| compound | symmetry | case | theory | remark | EA [eV] |
|---|---|---|---|---|---|
| Li3NbO4 | I4/mmm | (100) surface, 8.2 Å film | DFT-r2SCAN | - | 3.08 |
| GaAl2P3 | C2221 | (110) surface, 10.4 Å film | DFT-PBEsol | - | 4.76 |
| BaMnP2Se8(11-20) | P-3 | 9.1 Å thick layer | WC | - | 5.14 |
| In2Al2PSb3(010) | Cm | 6.6 Å thick layer | DFT (LDA) | - | 4.84 |
| stannous monofluorophosphate | P2_1/c | 2D form, 1 ML | vdW-DF-cx | - | 3.06 |
| WMoSSe3 | Pmc2_1 | 2D form, number of layers: 3 | TASK | doubtful | 4.37 |
| AgPS | Pnma | (100) surface, 17.7 Å film | r2SCAN+rVV10 | - | 4.42 |
| Pb2Sn2SSe3 | P4mm | (110) surface, 6.0 Å film | DFT (LDA) | - | 3.46 |
| CsNaPo(100) | P4/nmm | 8.0 Å thick layer | DFT-HSE06 | - | 2.27 |
| Fr2NiCl6(110) | Fm-3m | 7.3 Å thick layer | EV93 | - | 5.24 |
| PbGeI4 | C2/m | 2D form, number of layers: 2 | HISS+SOC | - | 4.06 |
| Sn4GeS5Se5 | - | neutral antisite Se on the S sublattice (site 4 of 5) in a sheet, supercell of 30 atoms | DFT-r2SCAN | doubtful | 5.58 |